[r2SCAN meta-GGA] Sr3IrGa in #59: Bader partial charge averaged over Sr sites = 1.20 e, Bader partial charge averaged over Ir sites = -2.36 e, Bader partial charge averaged over Ga sites = -1.25 e
[r2SCAN meta-GGA] YPd3Pt2 in #166: mean Bader atomic volume of yttrium = 12.6 Å³, mean Bader atomic volume of palladium = 16.8 Å³, mean Bader atomic volume of platinum = 17.8 Å³
[r²SCAN+rVV10] K(NH3)2NH2 in #20: single-crystal elastic constant C44 = 9.7 GPa, single-crystal elastic constant C55 = 12.4 GPa, single-crystal elastic constant C66 = 9.6 GPa
[r2SCAN meta-GGA] SrRhPd2B in #123: 400–700 nm absorption cross section per volume of a sphere in water in the small-particle limit = 18 μm²/μm³, 700–1350 nm absorption cross section per volume of a sphere in water in the small-particle limit = 3.8 μm²/μm³
[HSE06 hybrid DFT] PbMn5Cl12 in C2/m: computed energy gap = 4.72 eV
[r2SCAN meta-GGA] V3N2 in R-3c: mean Bader atomic volume of vanadium = 9.9 Å³, mean Bader atomic volume of nitrogen = 9.5 Å³
[r2SCAN meta-GGA] Pd3PtCu4 in P4/mmm: Pd 4d projected DOS at the Fermi level (states/eV per Pd atom) = 0.55, Pt 5d projected DOS at the Fermi level (states/eV per Pt atom) = 0.67, Cu 3d projected DOS at the Fermi level (states/eV per Cu atom) = 0.28
[r²SCAN+rVV10] PaZrI4 in Cm: enthalpy of formation = -0.95 eV atom⁻¹
[r²SCAN+rVV10] Tl2CeBr2Cl4 in #12: volume per atom = 31.0 Å3/atom
[r2SCAN meta-GGA] Ca2UH8 in #71: largest spin magnetic moment in an atom-centered sphere = 1.60 μ_B
[r2SCAN meta-GGA] Ag2Sb in #12: 400–700 nm absorption cross section per volume of a sphere in water in the small-particle limit = 14 μm²/μm³, 700–1350 nm absorption cross section per volume of a sphere in water in the small-particle limit = 4.1 μm²/μm³
[HSE06 hybrid DFT] K2LiSrBr5 in #36: computed minimum vertical gap between the valence and conduction bands = 5.54 eV, computed Eg (with SOC) = 5.40 eV, computed lowest direct energy gap with spin–orbit effects = 5.40 eV